Crystal & Symmetry & System & Functional & Result \\
\hline
TmFe4Si2 & #136 & (100) surface, 3.5 Å film & GGA-PBEsol & vacuum work function 4.44 eV \\
BaAgSi & P213 & - & GGA-PBEsol & mean density of states in a window of roughly ±0.4 eV centred on E$_{F}$ 0.515 states/eV per atom \\